Computed values

compound  symmetry  method  remark  computed energy gap [eV]
Pb3ZnSeTe3  Cm  HSE06 hybrid DFT  doubtful: the k-points may have missed a band edge, or a crossing of bands  1.17